DFT results

monoclinic Rb2(H3PO4)(SeO4) (No. 7), n-type carriers / r2SCAN+SOC / 300 K Seebeck coefficient when doped to 1e+18 carriers per cubic centimeter: -442 μV K⁻¹ / 300 K Seebeck coefficient when doped to 1e+19 carriers per cubic centimeter: -248 μV K⁻¹ / 300 K Seebeck coefficient when doped to 1e+20 carriers per cubic centimeter: -90 μV K⁻¹ / 300 K Seebeck coefficient when doped to 1e+21 carriers per cubic centimeter: -19 μV K⁻¹
orthorhombic Ba2PtH6 (No. 64), valence-band holes / HSE06+SOC / 300 K Seebeck coefficient when doped to 1e+18 carriers per cubic centimeter: 732 μV K⁻¹ / 300 K Seebeck coefficient when doped to 1e+19 carriers per cubic centimeter: 534 μV K⁻¹ / 300 K Seebeck coefficient when doped to 1e+20 carriers per cubic centimeter: 334 μV K⁻¹ / 300 K Seebeck coefficient when doped to 1e+21 carriers per cubic centimeter: 127 μV K⁻¹
Ir6Sn5B2 (P-62m), electrons / r2SCAN+SOC (remark: The undoped crystal's own electrons and holes change the coefficient by 10 μV/K or more up to 10²¹ per cm³ at 300 K, up to 10²¹ at 600 K and up to 10²¹ at 900 K, and the second set's often at heavier doping and lower temperature too. Those values, of which some even have their sign reversed, hang on the overlap, and on giving electrons and holes the same relaxation time. r2SCAN can close a real gap. HSE06 gives these bands no gap) / 300 K Seebeck coefficient when doped to 1e+18 carriers per cubic centimeter: -4 μV K⁻¹ / 300 K Seebeck coefficient when doped to 1e+19 carriers per cubic centimeter: -4 μV K⁻¹ / 300 K Seebeck coefficient when doped to 1e+20 carriers per cubic centimeter: -4 μV K⁻¹ / 300 K Seebeck coefficient when doped to 1e+21 carriers per cubic centimeter: 0 μV K⁻¹
orthorhombic LaMg2TaN4 (No. 31), n-type carriers / r2SCAN+SOC / 300 K Seebeck coefficient when doped to 1e+18 carriers per cubic centimeter: -423 μV K⁻¹ / 300 K Seebeck coefficient when doped to 1e+19 carriers per cubic centimeter: -230 μV K⁻¹ / 300 K Seebeck coefficient when doped to 1e+20 carriers per cubic centimeter: -78 μV K⁻¹ / 300 K Seebeck coefficient when doped to 1e+21 carriers per cubic centimeter: -27 μV K⁻¹